Computed values

According to PBEsol+D3, a neutral missing gallium atom (site 1 of 2) in Ga₂In₅PSb₆ (Cm, No. 8) (42 atoms/cell) (remark: doubtful) has a total magnetic moment per cell of 0.923 μ_B.
According to DFT-PBEsol, Al₂Ga₂PSb₃ (Cm, No. 8) has a wavenumber of the lowest-lying optical phonon at the Brillouin zone centre (negative if imaginary) of 45.11 1/cm.
According to N12, Cu₈Ni (001) (I4/mmm, No. 139) (thickness t = 5.3 Å) has an E_vac − E_F of 4.29 eV.
According to DFT-PBEsol, Zn₂In₂La₂TeSe₅ (Pm, No. 6) has an average electron effective mass of 0.28 m₀.